DFT results

1. Ca-Ge co-doped wurtzite AlN with 12.5% Ca and 12.5% Ge on the cation sites, stress-free, one quasi-random Al36Ca6Ge6N48 cell: hybrid DFT (HSE06) static dielectric constant in the c-plane, strain-clamped 8.72, static dielectric constant along c at fixed strain 9.78
2. wurtzite-type Al<sub>0.67</sub>Sc<sub>0.33</sub>N with boron substituted on 16.7% of the cation sites, (0001) film at 0% biaxial strain, one quasi-random Al24Sc16B8N48 cell: DFT (PBEsol) (remark: not checked against measurements) static dielectric constant in the c-plane, strain-clamped 11.74, static dielectric constant along c at fixed strain 18.04
3. Ge-substituted wurtzite GaN (cation-site fraction 12.5%) with compensating cation vacancies (cation-site fraction 4.17%), stress-free, one quasi-random Ga40Ge6N48 cell: DFT (r2SCAN) (remark: not checked against measurements) static dielectric constant in the c-plane, strain-clamped 9.82, static dielectric constant along c at fixed strain 10.85
4. wurtzite-type AlN with indium substituted on 4.17% of the cation sites, stress-free, one quasi-random Al46In2N48 cell: DFT (PBEsol) static dielectric constant in the c-plane, strain-clamped 8.42, static dielectric constant along c at fixed strain 9.95
5. wurtzite-type Al<sub>0.75</sub>Sc<sub>0.25</sub>N with lanthanum substituted on 2.08% of the cation sites, stress-free, one quasi-random Al35Sc12LaN48 cell: DFT (r2SCAN) static dielectric constant in the c-plane, strain-clamped 9.54, static dielectric constant along c at fixed strain 12.58
6. Mg-Zr co-doped wurtzite Al<sub>0.75</sub>Sc<sub>0.25</sub>N with 4.17% Mg and 4.17% Zr on the cation sites, stress-free, one quasi-random Al32Sc12Zr2Mg2N48 cell: DFT (r2SCAN) static dielectric constant in the c-plane, strain-clamped 9.46, static dielectric constant along c at fixed strain 12.85
7. wurtzite-type GaN with erbium substituted on 25% of the cation sites, stress-free, one quasi-random Ga36Er12N48 cell: DFT-LDA (remark: not checked against measurements) static dielectric constant in the c-plane, strain-clamped 10.91, static dielectric constant along c at fixed strain 13.24
8. wurtzite Al0.67Sc0.33N with Zn on 8.33% of the cation sites and Ti on 8.33% of the cation sites, stress-free, one quasi-random Al24Sc16Ti4Zn4N48 cell: DFT-LDA static dielectric constant in the c-plane, strain-clamped 10.89, static dielectric constant along c at fixed strain 19.83
9. wurtzite GaN with Ti on 12.5% of the cation sites and compensating vacancies on 4.17% of the cation sites, stress-free, one quasi-random Ga40Ti6N48 cell: DFT-LDA (remark: not checked against measurements) static dielectric constant in the c-plane, strain-clamped 10.59, static dielectric constant along c at fixed strain 11.77
10. wurtzite ZnO with Mg on 66.7% of the cation sites, (0001) film at -1% biaxial strain, one quasi-random Mg32Zn16O48 cell: DFT (r2SCAN) (remark: not checked against measurements) static dielectric constant in the c-plane, strain-clamped 6.14, static dielectric constant along c at fixed strain 7.11
11. Mg-Ta co-doped wurtzite AlN with 8.33% Mg and 4.17% Ta on the cation sites, stress-free, one quasi-random Al42Mg4Ta2N48 cell: DFT (r2SCAN) static dielectric constant in the c-plane, strain-clamped 8.14, static dielectric constant along c at fixed strain 9.81
12. Sr-Si co-doped wurtzite GaN with 8.33% Sr and 8.33% Si on the cation sites, stress-free, one quasi-random Ga40Sr4Si4N48 cell: r2SCAN+rVV10 (remark: not checked against measurements) static dielectric constant in the c-plane, strain-clamped 10.47, static dielectric constant along c at fixed strain 12.28